* H-capped germanium (100)-(2×1) surface, one H on each atom of the dimers, reaction MoOCl4 → MoOCl3* + Cl*, surface cell area 1.28 nm²: r2SCAN+rVV10 Mo-Ge distance in the product between the atoms that were meant to bond 3.31 Å, product-state length of the newly formed Cl–Ge bond 2.35 Å